Compound  Symmetry  System  Theory  Remark  Result
NiSi4Ti3  Pm, #6  +0.75% isotropic strain within the (001) plane  PET-MAD-S 1.6 (machine-learned potential)  -  total energy per atom referenced to zero strain 1.129 meV atom⁻¹; average in-plane stress (tensile positive) 1.618 GPa
rock-salt silver(I) fluoride  -  uniaxial [001] strain of -2.4%  PET-MAD-S 1.6 (machine-learned potential)  -  total energy per atom referenced to zero strain 0.936 meV atom⁻¹; uniaxial stress σ (positive in tension) -0.928 GPa
Al2AsGa3Sb4  Imm2, #44  [100], [001] shear strain component = +6.75%  PET-OMat-S (machine-learned potential)  -  total energy per atom referenced to zero strain 15.41 meV atom⁻¹; stress in shear 2.493 GPa
Re3B  Cmcm  -1.6% uniaxial strain along [100]  PBE  doubtful  total energy per atom referenced to zero strain 4.389 meV atom⁻¹
YFe3  R-3m  -1.6% biaxial strain in the (0001) plane  SevenNet-l3i5 (machine-learned potential)  -  total energy per atom referenced to zero strain 3.767 meV atom⁻¹; average in-plane stress (tensile positive) -2.468 GPa
Bi3SSbTe5  P1, #1  [010], [100] shear strain component = +2.25%  PET-OMat-S+D3(BJ) (machine-learned potential)  -  total energy per atom referenced to zero strain 0.991 meV atom⁻¹; stress in shear 0.463 GPa
Cd2Mn3O8  C2/m, #12  +1.5% isotropic strain within the (010) plane  PET-OMat-S (machine-learned potential)  -  total energy per atom referenced to zero strain 4.027 meV atom⁻¹; average in-plane stress (tensile positive) 3.573 GPa
AlAs4Ga4Sb  Imm2, #44  uniaxial [001] strain of -2.4%  PET-MAD-S 1.6 (machine-learned potential)  -  total energy per atom referenced to zero strain 3.017 meV atom⁻¹; uniaxial stress σ (positive in tension) -1.635 GPa
GeO4Sn  I-4m2, #119  uniaxial [001] strain of +2.4%  PBE  -  total energy per atom referenced to zero strain 2.858 meV atom⁻¹; uniaxial stress σ (positive in tension) 3.146 GPa
rubidium cadmium fluoride (RbCdF3)  Pm-3m, #221  -2.25% isotropic strain within the (110) plane  RPBE  -  total energy per atom referenced to zero strain 5.435 meV atom⁻¹; average in-plane stress (tensile positive) -1.866 GPa
CdCoO2  R-3m  -2.4% biaxial strain in the (11-20) plane  MACE-MPA-0 (machine-learned potential)  -  total energy per atom referenced to zero strain 10.91 meV atom⁻¹; average in-plane stress (tensile positive) -6.158 GPa
CuAu-ordered AlGaN2  P-4m2, #115  +2% isotropic strain within the (001) plane  PBEsol  -  total energy per atom referenced to zero strain 6.844 meV atom⁻¹; average in-plane stress (tensile positive) 4.884 GPa